DFT results

Calculations on gaseous Se(NHMe)(NEtMe)⁻ (doublet, in loosely held pieces, anion of: (ethylmethylamido)(methylamido)selenium) with ωB97X-D3(BJ) (remark: the ion is at best metastable) yield a shortest selenium–nitrogen distance of 1.919 Å.